Simulation summary

DD-PBE0 predicts that interstitial H in amorphous In-Ti oxide (In:Ti = 5:1) (remark: a learned potential made the glass; not checked against measurements; single trapped electrons weren't searched, and may be lower in hybrids) has a standard deviation among samples of the +1/-1 charge-state transition level, taking the energetically most favourable site for each charge and only hydridic H at charge -1 of 0.11 eV and a SD over samples of the (+1/-1) charge-transition level between the most stable sites of each charge of 0.04 eV.
DD-PBE0 gives interstitial hydrogen in amorphous indium hafnium zinc oxide (In:Hf:Zn = 3:1:2) (remark: a learned potential made the glass; not checked against measurements; some of its traps are shallow in r2SCAN, and may ionise in a larger cell) a SD over samples of the (+1/-1) charge-transition level between the most stable sites of each charge of 0.21 eV.
r2SCAN meta-GGA gives amorphous indium tin oxide (In:Sn = 9:1 in atomic ratio) with interstitial hydrogen (remark: a learned potential made the glass; not checked against measurements; the RPA puts such levels lower in energy; some of its traps are shallow in r2SCAN, and may ionise in a larger cell) a SD over samples of the (+1/-1) charge-transition level between the most stable sites of each charge of 0.05 eV.
r2SCAN meta-GGA gives interstitial H in amorphous In-Al-Zn oxide (In:Al:Zn = 3:1:2) (remark: a learned potential made the glass; not checked against measurements; the RPA puts such levels lower in energy; some of its traps are shallow in r2SCAN, and may ionise in a larger cell) a SD over samples of the (+1/-1) charge-transition level between the most stable sites of each charge of 0.11 eV.
DD-PBE0 predicts that interstitial H in amorphous In2O3 (in cells of 150 atoms) (remark: a learned potential made the glass; not checked against measurements; some of its traps are shallow in r2SCAN, and may ionise in a larger cell) has a SD over samples of the (+1/-1) charge-transition level between the most stable sites of each charge of 0.26 eV.